According to MACE-MPA-0 (machine-learned potential), Zn_{Cu} in wurtzite CuI (1 in 18) has a ΔE_sub of -0.2 eV. At the DFT-PBE level, tetragonal AlGaCoRu in No. 99 shows a formation enthalpy of -0.4 eV/atom. At the SevenNet-0 (machine-learned potential) level, Se_{S} in 2H-TaS2 (1 in 16) (remark: doubtful: it includes the strain energy of another functional's geometry) shows a ΔE_sub of 0.3 eV. At the DFT-PBEsol level, the (11-20) facet of rhombohedral NbLiO3 in No. 161 (7.7 Å film) shows a conduction band minimum below the vacuum level of 4.3 eV. Experiment gives NbLiO3 (R3c) an electron affinity of 1.5 eV. According to DFT (LDA), the (0001) facet of hexagonal PbTl3 in No. 194 (5.6 Å film) (remark: doubtful) has a density of states within about 0.2 eV of the Fermi energy of 0.705 states/eV per atom. According to DFT-PBE, rhombohedral AlInScYO6 in No. 146 has a formation enthalpy of -2.8 eV/atom. At the DFT (r2SCAN) level, the (110) facet of orthorhombic WIrO5 in No. 38 (6.8 Å film) shows a density of states within about 0.2 eV of the Fermi energy of 0.341 states/eV per atom. According to DFT (r2SCAN), the (100) facet of tetragonal MoNb3CN2 in No. 107 (4.4 Å film) has a work function Φ of 3.5 eV. According to revPBE+D3(BJ), the (010) facet of monoclinic SnGeSi in No. 8 (6.2 Å film, hydrogen-capped) has a calculated Eg of 1.5 eV. According to DFT (LDA), the (0001) facet of ilmenite-type MgGeO3 in No. 148 (13.9 Å film) has an ionization potential of 6.2 eV. According to DFT-PBEsol, neutral F_{i} in rutile SnO2 (24-atom cell, Sn-rich) has a defect formation enthalpy ΔHf of 1.1 eV. According to DFT (LDA), the (010) facet of monoclinic AlB2N3 in No. 9 (12.1 Å film) (remark: doubtful: it includes the strain energy of another functional's geometry) has a surface energy of 2.4 J m⁻².